compound & space group & system & method & result \\
\hline
L10 AuCu & P4/mmm, No. 123 & ε_biax = +1.5% in the (001) plane, all other strains zero & PBEsol+D3(BJ) & computed band gap 0.00 eV \\
rhombohedral TaVWC2 & R3m, No. 160 & - & PET-OMat-S (machine-learned potential) & bulk modulus 269 GPa \\